First-principles data

Q: What does r²SCAN give for a neutral vacant B site in Cr₂B (dichromium boride) (space group I4/mcm, no. 140) (in the boron-rich limit)?
A: The ΔEf without atomic relaxation is 2.80 eV and the total magnetic moment change ΔM is 0.0 μB.

Task: estimate the r2SCAN with HSE06 band edges result for a vacant Ba site in BaSi₆N₈ (space group Imm2, no. 44) (under the most favorable growth conditions for the defect).
Answer: defect formation energy E^f for a mid-gap Fermi level 3.94 eV

Task: estimate the HSE result for the complex formed by a C atom occupying an Al lattice site and a Hf atom occupying an Al lattice site in alpha-alumina (space group R3̄c, no. 167) (remark: C_Al–Hf_Al(-2) has rearranged away from the named sites).
Answer: metastable transition level ε(−/2−) measured from the VBM 5.83 eV and metastable transition level ε(−/2−) measured down from the CBM 2.27 eV

Q: What does r²SCAN give for the (001) surface of Gd₂Zn(SO₄)₂(TeO₃)₂ (space group P1̄, no. 2) (outermost layer Gd, subsurface O)?
A: The empty surface state depth below EC is 0.22 eV and the half the trace of the surface stress tensor (tensile positive) is 0.7 N/m.

Q: What does r²SCAN give for the (101̄3) surface of magnetoplumbite-type strontium hexaaluminate (outermost layer a half-occupied layer of O, subsurface SrAl, O, Al, 2 O, 2 Al (out of 3 Al) and Al₂O₂, from the bulk band edges)?
A: The electron affinity is 0.53 eV.

Q: What does r2SCAN+rVV10 with HSE06 band edges give for N on Te's site in AgMg2AlTe4 (space group I-42m) (in the growth that favours it most)?
A: The formation energy (charge 0, Fermi level at VBM) is 4.07 eV and the formation energy (charge -1, Fermi level at VBM) is 4.23 eV.

Task: estimate the r2SCAN with HSE06 band edges result for a Pm atom occupying a Sr lattice site in SrZnAsF (space group P4/nmm, no. 129) (remark: further charges may be stable; 4f levels left out).
Answer: transition level ε(+/0) measured from the VBM 1.49 eV and transition level ε(+/0) measured down from the CBM 0.01 eV

Task: estimate the HSE result for a N atom occupying an O lattice site in spodumene (LiAlSi₂O₆) (at (0.11, 0.42, 0.14), Wyckoff 8f).
Answer: transition level ε(0/−) measured from the VBM 2.70 eV and transition level ε(0/−) measured down from the CBM 4.84 eV